formula & space group & theory & Fermi-level density of states [per eV per atom] \\
\hline
YPd5Al7 & Imm2 & r2SCAN & 0.33 \\
BiPdS & P2$_{1}$3 & r2SCAN & 0.34 \\
BaCu$_{10}$P$_{4}$ & C2/m & r2SCAN & 0.23 \\
Pt4Cu3Ge & I4/mmm & r2SCAN & 0.34 \\